DFT results

Q: What does r2SCAN give for germanium oxide (P21/c, no. 14) (same cell size and shape as TiO2)?
A: The mean nearest-neighbour distance is 1.803 Å and the average of the 7 shortest interatomic distances from the Ge site is 2.052 Å.